Compound & Space group & Case & Functional & Result \\
\hline
2H-MoS2 & P63/mmc & N on S's site next to Ti on Mo's site, 2H polytype, at the measured lattice, charge -1, Cs symmetry, atom: the defect's N, with 1 Ti and 2 Mo as neighbours & DFT-r2SCAN & on-site force constant (stiffest axis, with all other atoms held) 18.2 eV/Å²; on-site force constant (middle axis, with all other atoms held) 14.6 eV/Å²; on-site force constant (softest axis, with all other atoms held) 13.1 eV/Å² \\
wurtzite gallium nitride & P63mc & substitutional Be on the Ga site neighboring substitutional F on the N site (Be_Ga–F_N), charge +1, Cs symmetry, atom: the defect's Be, with 3 N as neighbours & DFT-r2SCAN & on-site force constant (stiffest axis, with all other atoms held) 15.3 eV/Å²; on-site force constant (middle axis, with all other atoms held) 14.4 eV/Å²; on-site force constant (softest axis, with all other atoms held) 8.51 eV/Å² \\
4H-SiC & P63mc & O on C's site next to P on Si's site, 4H polytype, charge +2, Cs symmetry, atom: the defect's O, with 3 Si as neighbours & DFT-r2SCAN & on-site force constant (stiffest axis, with all other atoms held) 14.9 eV/Å²; on-site force constant (middle axis, with all other atoms held) 14.2 eV/Å²; on-site force constant (softest axis, with all other atoms held) 9.46 eV/Å² \\
ZrSiO4 (zirconium silicate) & I41/amd & substitutional La on the Zr site neighboring substitutional P on the Si site (La_Zr–P_Si), charge 0, C2v symmetry, atom: the defect's P, with 4 O as neighbours & DFT-r2SCAN & on-site force constant (stiffest axis, with all other atoms held) 73.3 eV/Å²; on-site force constant (middle axis, with all other atoms held) 63.8 eV/Å²; on-site force constant (softest axis, with all other atoms held) 55.6 eV/Å² \\
zinc-blende cadmium telluride & - & substitutional F on the Te site (F_Te), charge +1, C2v symmetry, atom: the defect's F, with 2 Cd as neighbours & DFT-r2SCAN & on-site force constant (stiffest axis, with all other atoms held) 7.48 eV/Å²; on-site force constant (middle axis, with all other atoms held) 2.21 eV/Å²; on-site force constant (softest axis, with all other atoms held) 0.81 eV/Å² \\
wurtzite AlN & P63mc & Si on Al's site next to a vacancy of N, charge -1, Cs symmetry, atom: the defect's Si, with 3 N as neighbours & DFT-r2SCAN & on-site force constant (stiffest axis, with all other atoms held) 18.8 eV/Å²; on-site force constant (middle axis, with all other atoms held) 16.0 eV/Å²; on-site force constant (softest axis, with all other atoms held) 15.0 eV/Å² \\
β-Ga2O3 & C2/m & Cl on O's site, charge +1, at a 3-fold site of O, Cs symmetry, atom: the defect's Cl, with 3 Ga and 2 O as neighbours & DFT-r2SCAN & on-site force constant (stiffest axis, with all other atoms held) 15.2 eV/Å²; on-site force constant (middle axis, with all other atoms held) 8.69 eV/Å²; on-site force constant (softest axis, with all other atoms held) 7.23 eV/Å² \\
cubic yttrium oxide & Ia-3 & substitutional Hf on the Y site neighboring substitutional Si on the Y site (Hf_Y–Si_Y), charge 0, C1 symmetry, atom: the defect's Si, with 3 O and 3 Y as neighbours & DFT-r2SCAN & on-site force constant (stiffest axis, with all other atoms held) 30.7 eV/Å²; on-site force constant (middle axis, with all other atoms held) 27.9 eV/Å²; on-site force constant (softest axis, with all other atoms held) 21.6 eV/Å² \\
hexagonal La2O3 & P-3m1 & interstitial H next to interstitial H, charge 0, C2h symmetry, atom: one of the defect's two H, with 1 H and 3 La as neighbours & DFT-r2SCAN & on-site force constant (stiffest axis, with all other atoms held) 33.7 eV/Å²; on-site force constant (middle axis, with all other atoms held) 1.67 eV/Å²; on-site force constant (softest axis, with all other atoms held) 1.51 eV/Å²; harmonic zero-point energy with H less that with D 64 meV \\
2H-WS2 & P63/mmc & vacancy of W next to interstitial H, 2H polytype, at the measured lattice, charge -2, Cs symmetry, atom: the defect's H, with 1 S as neighbours & DFT-r2SCAN & on-site force constant (stiffest axis, with all other atoms held) 23.7 eV/Å²; on-site force constant (middle axis, with all other atoms held) 1.80 eV/Å²; on-site force constant (softest axis, with all other atoms held) 1.70 eV/Å²; harmonic zero-point energy with H less that with D 70 meV \\
cubic scandium oxide & Ia-3 & substitutional Mg on the Sc site neighboring substitutional N on the O site (Mg_Sc–N_O), charge +1, C1 symmetry, atom: the defect's N, with 1 O, 1 Mg and 2 Sc as neighbours & DFT-r2SCAN & on-site force constant (stiffest axis, with all other atoms held) 28.7 eV/Å²; on-site force constant (middle axis, with all other atoms held) 7.56 eV/Å²; on-site force constant (softest axis, with all other atoms held) 5.26 eV/Å² \\
C (carbon) & Fd-3m & C self-interstitial neighboring a H interstitial (C_i–H_i), charge 0, Cs symmetry, atom: the defect's H, with 1 C as neighbours & DFT-r2SCAN & on-site force constant (stiffest axis, with all other atoms held) 50.2 eV/Å²; on-site force constant (middle axis, with all other atoms held) 11.7 eV/Å²; on-site force constant (softest axis, with all other atoms held) 10.6 eV/Å²; harmonic zero-point energy with H less that with D 127 meV \\
alpha-germanium & - & substitutional Al dopant neighboring an O interstitial (Al_Ge–O_i), at the measured lattice, charge -1, Cs symmetry, atom: the defect's Al, with 1 O and 3 Ge as neighbours & DFT-r2SCAN & on-site force constant (stiffest axis, with all other atoms held) 28.5 eV/Å²; on-site force constant (middle axis, with all other atoms held) 11.9 eV/Å²; on-site force constant (softest axis, with all other atoms held) 11.9 eV/Å² \\
monoclinic hafnium oxide & - & substitutional La on the Hf site neighboring a H interstitial (La_Hf–H_i), charge +1, C1 symmetry, atom: the defect's H, with 1 O, 1 Hf and 1 La as neighbours & DFT-r2SCAN & on-site force constant (stiffest axis, with all other atoms held) 42.9 eV/Å²; on-site force constant (middle axis, with all other atoms held) 2.59 eV/Å²; on-site force constant (softest axis, with all other atoms held) 1.84 eV/Å²; harmonic zero-point energy with H less that with D 87 meV \\